Simulation summary

## tetragonal AuInAt4 (I-4)
GGA-PBEsol results
energy of formation: -0.3 eV/atom

## monoclinic intermetallic Mo3Ni2 (C2/m)
HSE results
energy of formation: 0.1 eV/atom